Computed values

Formula  Case  Theory  Remark  Result
(101) face of α-cristobalite (SiO2) bearing 4.9 single silanols (≡Si–OH) per square nanometre  reaction O-AlEt2* + H → O-AlEt(CH2CH2)* + H2 (hydrogen abstraction by a radical; following O-H* + AlEt3 → O-AlEt2* + C2H6; the grafted Al is bonded to one O and one OH of the surface), 1.63 nm² cell  r²SCAN+rVV10  not checked against measurements  energy barrier relative to the adsorbed reactants 0.07 eV; barrier height measured from the separated reactants 0.03 eV; reverse activation energy relative to the adsorbed products 0.48 eV; overall ΔE‡ including the desorption step (greatest rise from any state to any that follows it) 0.07 eV
β-Si3N4(0001) terminated with 6.0 Cl/nm² and 6.0 NH/nm²  reaction Mo(CO)6 → Mo(CO)5* + CO, 1.50 nm² cell  r²SCAN+rVV10  this method missed its lab check on barriers  activation energy from the adsorbed state 1.56 eV; energy of the transition state with respect to the separated reactants 1.18 eV